OH-covered a-SiO₂ with 4.1 OH nm⁻², reaction O-H* + O-TiBr3* → (O)2TiBr2* + HBr (later ligand exchange; following O-H* + TiBr4 → O-TiBr3* + HBr; the grafted Ti is bonded to one O and one OH of the surface), 1.45 nm² cell by transition-state theory on rev-vdW-DF2//r2SCAN+rVV10 (remark: r2SCAN+rVV10 missed its lab check on barriers; one patch of a glass that a learned potential made) => log10 of the rate constant in s⁻¹ at 100 °C 5.1, log10 of the rate constant in s⁻¹ at 200 °C 6.6, log10 of the rate constant in s⁻¹ at 300 °C 7.5, log10 of the rate constant in s⁻¹ at 400 °C 8.2